1. I4_1/amd Sn(100)/P-3m1 Ge2Sb2Te5(0001) stack: r2SCAN+rVV10 with HSE06 band edges (remark: this method failed a lab check: a barrier's change between two metals on one substrate) Φ_Bn 0.00588 eV, Φ_Bp 0.327 eV
2. a-Ga0.8Ge0.2O1.6 in contact with GaN: r2SCAN with hybrid band edges (remark: a learned potential made the glass; this method failed a lab check: barrier for electrons) ΔE_c (Ga0.8Ge0.2O1.6 relative to GaN) 0.531 eV
3. Fm-3m NbN(100)/Pnma PrScO3(100) stack: r2SCAN+rVV10 with HSE06 band edges (remark: this method failed a lab check: a barrier's change between two metals on one substrate; 4f levels left out) Φ_Bn 1.88 eV, Φ_Bp 4.19 eV
4. P6/mmm CoSn(0001)/R-3m Ba3V2O8(0001) stack: r2SCAN+rVV10 with HSE06 band edges (remark: this method failed a lab check: a barrier's change between two metals on one substrate) Φ_Bn 2.03 eV, Φ_Bp 3.31 eV
5. Fm-3m HfN(100)/R-3m AgInO2(01-12) stack: r2SCAN+rVV10 with HSE06 band edges (remark: this method failed a lab check: a barrier's change between two metals on one substrate) Φ_Bn -0.349 eV, Φ_Bp 1.97 eV
6. P6/mmm HfB2(0001)/F-43m ErAuSn(110) stack: r2SCAN+rVV10 with HSE06 band edges (remark: this method failed a lab check: a barrier's change between two metals on one substrate; 4f levels left out) Φ_Bn 0.0693 eV, Φ_Bp -0.0425 eV
7. Fm-3m Au(111)/P-42_1m BaSe3(001) stack, coincidence cell 2: r2SCAN+rVV10 with HSE06 band edges (remark: this method failed a lab check: a barrier's change between two metals on one substrate) Φ_Bn 0.629 eV, Φ_Bp 1.23 eV
8. P-6m2 WC(10-10)/Pbam PbZrO3(001) stack: r2SCAN+rVV10 with HSE06 band edges (remark: this method failed a lab check: a barrier's change between two metals on one substrate) Φ_Bn 1.51 eV, Φ_Bp 2.03 eV
9. I4/mmm Hf3Te2(001)/Fdd2 Sr3As4(110) stack: r2SCAN+rVV10 with HSE06 band edges (remark: this method failed a lab check: a barrier's change between two metals on one substrate) Φ_Bn 0.551 eV, Φ_Bp 0.579 eV
10. Im-3m Fe(110) on F-43m AlSb(110): r2SCAN+rVV10 with HSE06 band edges (remark: this method failed a lab check: a barrier's change between two metals on one substrate) Φ_Bn 0.826 eV, Φ_Bp 0.728 eV
11. Fm-3m Co(110)/Fm-3m Rb2TeCl6(100) stack, coincidence cell 3: r2SCAN+rVV10 with HSE06 band edges (remark: this method failed a lab check: a barrier's change between two metals on one substrate) Φ_Bn 1.24 eV, Φ_Bp 1.84 eV
12. I4/mmm MoSi2(110) on P63/mmc YSF(0001): r2SCAN+rVV10 with HSE06 band edges (remark: this method failed a lab check: a barrier's change between two metals on one substrate) Φ_Bn 0.766 eV, Φ_Bp 2.77 eV
13. Li2SiO3(100) (lithium metasilicate structure) covered by Ni(001): r2SCAN+rVV10 with HSE06 band edges Φ_Bn 2.90 eV
14. P6_3/mmc TaS2(0001)/Fm-3m LiI(100) stack: r2SCAN+rVV10 with HSE06 band edges (remark: this method failed a lab check: a barrier's change between two metals on one substrate) Φ_Bn 4.68 eV, Φ_Bp 0.284 eV
15. ErSi on CdS(0001): r2SCAN with HSE06 band edges (remark: this method failed a lab check: a barrier's change between two contacts on one III–V crystal; this method failed a lab check: a barrier's change between two nitrides or other such compounds on Si or Ge; 4f levels left out) Φ_Bn -0.209 eV, Φ_Bp 2.37 eV
16. TiSi2–ZnTe(110) interface: r2SCAN with HSE06 band edges (remark: this method failed a lab check: a barrier's change between two contacts on one III–V crystal; this method failed a lab check: a barrier's change between two nitrides or other such compounds on Si or Ge) Φ_Bn 1.11 eV, Φ_Bp 0.845 eV
17. Fm-3m Ag(111)/I-42m Cu2ZnGeS4(103) stack: r2SCAN+rVV10 with HSE06 band edges (remark: this method failed a lab check: a barrier's change between two metals on one substrate) Φ_Bn 0.896 eV, Φ_Bp 0.765 eV
18. Pm-3m ScPt(110)/Pcca BiGaO3(001) stack: r2SCAN+rVV10 with HSE06 band edges (remark: this method failed a lab check: a barrier's change between two metals on one substrate) Φ_Bn 0.363 eV, Φ_Bp 2.58 eV
19. Im-3m Li(110)/Fd-3m MgAl2O4(110) stack: r2SCAN+rVV10 with HSE06 band edges (remark: this method failed a lab check: a barrier's change between two metals on one substrate) Φ_Bn 2.21 eV, Φ_Bp 5.06 eV
20. YSi–ZnSe(001) interface: r2SCAN with HSE06 band edges (remark: this method failed a lab check: a barrier's change between two contacts on one III–V crystal; this method failed a lab check: a barrier's change between two nitrides or other such compounds on Si or Ge) Φ_Bn 0.800 eV, Φ_Bp 1.49 eV
21. P4/mmm MnPd(001)/P4_12_12 MgAs4(101) stack: r2SCAN+rVV10 with HSE06 band edges (remark: this method failed a lab check: a barrier's change between two metals on one substrate) Φ_Bn 0.733 eV, Φ_Bp 0.669 eV
22. TeO2(101) (paratellurite structure) covered by Au(001): r2SCAN+rVV10 with HSE06 band edges Φ_Bn 1.68 eV
23. InTaO4(010) (wolframite structure) covered by Rh(111): r2SCAN+rVV10 with HSE06 band edges Φ_Bn 2.05 eV
24. P6_3/mmc Ti2AlC(0001)/Pm-3m SrZrO3(110) stack: r2SCAN+rVV10 with HSE06 band edges (remark: this method failed a lab check: a barrier's change between two metals on one substrate) Φ_Bn 0.197 eV, Φ_Bp 4.65 eV
25. RhSi–Ge(111) interface: r2SCAN with HSE06 band edges Φ_Bn 0.731 eV, Φ_Bp -0.0784 eV
26. RuAl(110) contact to ML PtSe2: r2SCAN+rVV10 with HSE06 band edges (remark: the sheet didn't stay whole; this method failed a lab check: a barrier's change between two contacts, against spectra) Φ_Bn 1.12 eV, Φ_Bp 0.623 eV
27. Im-3m Mo(100)/F-43m AlSb(100) stack, coincidence cell 2: r2SCAN+rVV10 with HSE06 band edges (remark: this method failed a lab check: a barrier's change between two metals on one substrate) Φ_Bn 1.24 eV, Φ_Bp 0.313 eV
28. Ir–InAs(001) interface: r2SCAN with HSE06 band edges (remark: this method failed a lab check: a barrier's change between two contacts on one III–V crystal; this method failed a lab check: a barrier's change between two nitrides or other such compounds on Si or Ge) Φ_Bn -0.143 eV, Φ_Bp 0.393 eV
29. Cr on Ge(111): r2SCAN with HSE06 band edges Φ_Bn 0.558 eV, Φ_Bp 0.0951 eV
30. Fm-3m Pb(110)/Cmc2_1 Ag2GeS3(100) stack: r2SCAN+rVV10 with HSE06 band edges (remark: this method failed a lab check: a barrier's change between two metals on one substrate) Φ_Bn 0.188 eV, Φ_Bp 1.43 eV
31. Pm-3m SrTl(110) on P-1 Te3SeO8(001): r2SCAN+rVV10 with HSE06 band edges (remark: this method failed a lab check: a barrier's change between two metals on one substrate) Φ_Bn 0.992 eV, Φ_Bp 2.92 eV
32. Fm-3m HfC(100) on Pmc21 ScAlN2(010) [wurtzite (10-10)]: r2SCAN+rVV10 with HSE06 band edges (remark: this method failed a lab check: a barrier's change between two metals on one substrate) Φ_Bn 2.46 eV, Φ_Bp 1.75 eV